Calculated properties

* ordered CdS<sub>0.5</sub>Se<sub>0.5</sub> (space group P4/mmm, tetragonal), (110)-oriented surface, 8.3 Å film: PBEsol near-Fermi-level density of states (DOS, window half-width ≈ 0.2 eV) 0.132 states/eV per atom
* niobium disilicide (NbSi<sub>2</sub>), thin (0001)-oriented layer, about 9 Å thick, with Ti for the outermost Nb: r2SCAN near-Fermi-level density of states (DOS, window half-width ≈ 0.2 eV) 0.681 states/eV per atom
* vanadium(IV) oxide(R), (100)-oriented surface, 4.6 Å film: PBE+U (remark: doubtful) near-Fermi-level density of states (DOS, window half-width ≈ 0.2 eV) 0.792 states/eV per atom
* SrCu<sub>4</sub>As<sub>2</sub> (strontium copper arsenide) (space group R-3m, rhombohedral), (10-10)-oriented surface, 3.6 Å film: PBE near-Fermi-level density of states (DOS, window half-width ≈ 0.2 eV) 0.341 states/eV per atom
* C49 titanium disilicide, (001)-oriented surface, 8.8 Å film: r2SCAN near-Fermi-level density of states (DOS, window half-width ≈ 0.2 eV) 0.303 states/eV per atom
* MnCoPtNi (space group Pmm2), (110) surface, 4.3 Å film: PBEsol near-Fermi-level density of states (DOS, window half-width ≈ 0.2 eV) 1.301 states/eV per atom, largest single-site spin moment (m<sub>max</sub>) 3.545 μ_B
* PtAuSn<sub>8</sub> intermetallic (space group C222, orthorhombic), (100)-oriented surface, 9.7 Å film: PBEsol (remark: doubtful: the cells may differ in a second way, such as a distortion that only some of them made, so their differences needn't come from the stated change) near-Fermi-level density of states (DOS, window half-width ≈ 0.2 eV) 0.514 states/eV per atom
* W3Mo2 (space group C2/m), (110) surface, 12.6 Å film: PBE near-Fermi-level density of states (DOS, window half-width ≈ 0.2 eV) 0.732 states/eV per atom
* PtNiSi<sub>2</sub> (platinum nickel silicide) (space group P4mm, tetragonal), (110)-oriented surface, 6.9 Å film: PBE (remark: doubtful) near-Fermi-level density of states (DOS, window half-width ≈ 0.2 eV) 0.248 states/eV per atom
* FeNiB (iron nickel boride) (space group Ima2, orthorhombic), (010)-oriented surface, 5.0 Å film: PBEsol near-Fermi-level density of states (DOS, window half-width ≈ 0.2 eV) 0.885 states/eV per atom, spin polarization near E<sub>F</sub> -55.27 %, largest single-site spin moment (m<sub>max</sub>) 2.426 μ_B
* Pd<sub>4</sub>Au<sub>3</sub>Ag<sub>2</sub>In<sub>3</sub> intermetallic (space group Imm2, orthorhombic), (010)-oriented surface, 18.9 Å film: PBE near-Fermi-level density of states (DOS, window half-width ≈ 0.2 eV) 0.385 states/eV per atom
* ZrTa2C3 (space group Immm): AM05 near-Fermi-level density of states (DOS, window half-width ≈ 0.2 eV) 0.291 states/eV per atom
* LiIrGa2 (space group Fm-3m), (110) surface, 4.3 Å film: r2SCAN near-Fermi-level density of states (DOS, window half-width ≈ 0.2 eV) 0.354 states/eV per atom
* PtPdGeSi (space group Pmc2<sub>1</sub>, orthorhombic), (010)-oriented surface, 18.3 Å film: PBEsol near-Fermi-level density of states (DOS, window half-width ≈ 0.2 eV) 0.343 states/eV per atom
* Sc2SeTe2 (space group R-3m): rev-vdW-DF2 near-Fermi-level density of states (DOS, window half-width ≈ 0.2 eV) 0.076 states/eV per atom
* ZrSeTe (space group P3m1, trigonal), isolated sheet, 2 layers: LDA (VWN) near-Fermi-level density of states (DOS, window half-width ≈ 0.2 eV) 0.264 states/eV per atom